First-principles data

Within r2SCAN, RbGaPH (P3m1) is found to have an ω_max of 1722 cm^-1, a highest longitudinal-optic mode frequency at the Brillouin zone centre of 1721 cm^-1, a DOS-weighted average phonon frequency ω_av of 387 cm^-1, a Debye temperature from the mean phonon frequency of 742 K, a largest gap in the phonon spectrum of 809 cm^-1 and a zero-point energy correction of 72.0 meV atom⁻¹.

Within r2SCAN+rVV10, Cd2 Mg1 Te3 (Cc) is found to have an ω_max of 266 cm^-1, a highest longitudinal-optic mode frequency at the Brillouin zone centre of 266 cm^-1, a DOS-weighted average phonon frequency ω_av of 121 cm^-1, a Debye temperature from the mean phonon frequency of 232 K, a largest gap in the phonon spectrum of 86 cm^-1 and a zero-point energy correction of 22.5 meV atom⁻¹.

Within r2SCAN+U, α-CrPO4 is found to have an ω_max of 1282 cm^-1, a highest longitudinal-optic mode frequency at the Brillouin zone centre of 1276 cm^-1, a DOS-weighted average phonon frequency ω_av of 522 cm^-1, a Debye temperature from the mean phonon frequency of 1002 K, a largest gap in the phonon spectrum of 112 cm^-1 and a zero-point energy correction of 97.1 meV atom⁻¹.

Within r2SCAN, α-BiB3O6 (C2) is found to have an ω_max of 1526 cm^-1, a highest longitudinal-optic mode frequency at the Brillouin zone centre of 1526 cm^-1, a DOS-weighted average phonon frequency ω_av of 604 cm^-1, a Debye temperature from the mean phonon frequency of 1158 K, a largest gap in the phonon spectrum of 87 cm^-1 and a zero-point energy correction of 112.3 meV atom⁻¹.